Simulation summary

r²SCAN run on H interstitial in an amorphous In-Sn mixed oxide (In:Sn = 1:1 by moles of metal), charge -1, H bonded to an O whose neighbours are In at 2.14 Å, In at 2.26 Å, Sn at 2.32 Å, next O at 2.14 Å from the H (remark: a learned potential made the glass; this method's wavenumbers just missed their lab check) finished: ν_O-H (harmonic) = 3520 cm^-1, oxygen–hydrogen bond length = 0.979 angstrom, Bader net charge on hydrogen = 0.61 e
ωB97M-V/C-PCM//B3LYP-D4 run on aqueous-phase scission of the silicon–nitrogen bond in Si(CH3)(OH)2-NHSiH3 (a molecular model for SiCN) by the H2F3⁻ ion, explicit solvation by 3 further H2O, 1 mol dm⁻³ etchant, by an associative mechanism (remark: this method missed its lab check; in ωB97M-V/SMD it lies below a neighboring minimum, so is no barrier from that side) finished: Gibbs free energy of TS2 (Si–N bond cleavage) relative to the separated reactants at 25 °C = 10.7 kJ/mol